Computed values

Crystal	Symmetry	Case	Theory	Remark	Result
SiO2/4H-SiC(1-100) stack	-	Si atom (bonded to 2 O at 1.66 to 1.73 Å and 1 C at 1.99 Å; 2.7 Å from the defect's centre; 1.4 Å into the amorphous SiO2 from the interface) at interstitial C (charge -1; spin moment 1 μB; 0.9 Å into the 4H-SiC from the interface) in a stack	PBEsol ΔSCF on HSE06 geometries	atoms' shifts narrowly missed their lab check; one small model of the interface; the mean of any spin-split line; includes a wider rearrangement of the stack; atoms move off their sites; the frozen core made Si's shifts 12% too large in test molecules; includes this model's interface dipole	core-level Si 2p binding-energy shift (relative to the mean line inside the 4H-SiC without the defect) -1.17 eV
SiO2 layer on the (1-100) surface of GaN	-	Si atom (bonded to 3 O at 1.61 to 1.63 Å and 1 Si at 2.41 Å; 1.2 Å from the defect's centre; 4.6 Å into the amorphous SiO2 from the interface) at an O vacancy (charge 0; 4.3 Å into the amorphous SiO2 from the interface) in a stack	PBEsol ΔSCF on HSE06 geometries	atoms' shifts narrowly missed their lab check; one small model of the interface; the frozen core made Si's shifts 12% too large in test molecules	core-level Si 2p binding-energy shift (relative to the same atom without the defect) -0.68 eV; initial-state part of the Si 2p shift (relative to the same atom without the defect) -0.22 eV; final-state (screening) part of the Si 2p shift (relative to the same atom without the defect) -0.46 eV
amorphous Al2O3 on an amorphous SiO2 substrate	-	Si atom (bonded to 3 O at 1.64 Å and 1 Si at 2.50 Å; 1.3 Å from the defect's centre; 1.9 Å into the amorphous SiO2 from the interface) at an O vacancy (charge 0; 2.9 Å into the amorphous SiO2 from the interface) in a stack	HSE06 ΔSCF	atoms' shifts narrowly missed their lab check; one small model of the interface; the frozen core made Si's shifts 12% too large in test molecules	core-level Si 2p binding-energy shift (relative to the same atom without the defect) -0.30 eV
4H-CSi	P6_3mc, hexagonal	defect pair of a C-on-Si antisite and a vanadium substitutional on Si, 4H polytype, charge +1, on the Si site with 4 C at 1.88 to 1.89 Å and the Si site with 4 C at 1.89 to 1.90 Å, atom: Si with 4 C at 1.87 to 1.92 Å, 3.0 Å from the defect	HSE06 ΔSCF on r2SCAN geometries	such values missed their lab check; the frozen core may make Si's shifts 10 to 20% too large	core-level Si 2p binding-energy shift (relative to the same site in the perfect crystal) 0.49 eV; core-level Si 2p binding-energy shift (relative to the mean over Si's sites in the perfect crystal) 0.47 eV
monoclinic HfO2(001) film on an amorphous SiO2 substrate	-	Si atom (bonded to 1 H at 1.46 Å and 3 O at 1.60 to 1.62 Å; bonded to the added H; 2.7 Å into the amorphous SiO2 from the interface) at interstitial H (charge -1; 4.1 Å into the amorphous SiO2 from the interface) in a stack	PBEsol ΔSCF on HSE06 geometries	atoms' shifts narrowly missed their lab check; one small model of the interface; the frozen core made Si's shifts 12% too large in test molecules	core-level Si 2p binding-energy shift (relative to the mean line inside the amorphous SiO2 without the defect) -1.19 eV; initial-state part of the Si 2p shift (relative to the mean line inside the amorphous SiO2 without the defect) -1.00 eV; final-state (screening) part of the Si 2p shift (relative to the mean line inside the amorphous SiO2 without the defect) -0.19 eV
HfO2/SiO2 on Si0.75Ge0.25(001) pseudomorphically strained to Si	-	Si atom (bonded to 1 H at 1.47 Å, 2 Si at 2.34 to 2.35 Å and 1 Ge at 2.39 Å; bonded to the added H; 1.5 Å into the Si0.75Ge0.25 from the Si0.75Ge0.25/SiO2 interface at the channel's upper face) at a Si vacancy with added 4 H (charge 0; 3.0 Å into the Si0.75Ge0.25 from the Si0.75Ge0.25/SiO2 interface at the channel's upper face) in a stack	PBEsol ΔSCF on HSE06 geometries	atoms' shifts narrowly missed their lab check; one small model of the interface; the alloy is an ordered stand-in; the frozen core made Si's shifts 12% too large in test molecules	core-level Si 2p binding-energy shift (relative to the mean line inside the Si0.75Ge0.25 without the defect) -0.16 eV; initial-state part of the Si 2p shift (relative to the mean line inside the Si0.75Ge0.25 without the defect) -0.49 eV; final-state (screening) part of the Si 2p shift (relative to the mean line inside the Si0.75Ge0.25 without the defect) 0.33 eV
amorphous SiO2 on an amorphous InGaZnO4 substrate	-	Si atom (bonded to 5 O at 1.69 to 1.79 Å; bonded to the added O; 2.1 Å into the amorphous SiO2 from the interface) at interstitial O (charge -2; 1.6 Å into the amorphous SiO2 from the interface) in a stack	r2SCAN ΔSCF on HSE06 geometries	atoms' shifts narrowly missed their lab check; one small model of the interface; includes a wider rearrangement of the stack; atoms move off their sites; the frozen core made Si's shifts 12% too large in test molecules	core-level Si 2p binding-energy shift (relative to the same atom without the defect) -1.40 eV
Si4O5N2/Si(001) stack	-	Si atom (bonded to 1 F at 1.60 Å and 3 Si at 2.32 to 2.34 Å; bonded to the added F; 1.1 Å into the Si from the interface) at a Si dangling bond (backed by three Si, a model of the Pb1 centre) with added F (charge 0; 0.4 Å into the Si from the interface) in a stack	r2SCAN ΔSCF on HSE06 geometries	atoms' shifts narrowly missed their lab check; one small model of the interface; the frozen core made Si's shifts 12% too large in test molecules	core-level Si 2p binding-energy shift (relative to the same atom without the defect) 1.04 eV